{"compound": "germanium ad-atom on a single freestanding sheet of 2H-phase MoSe2", "method": "rev-vdW-DF2", "remark": "not checked against measurements", "binding energy of the free neutral atom to the sheet (positive if bound) [eV]": 1.23}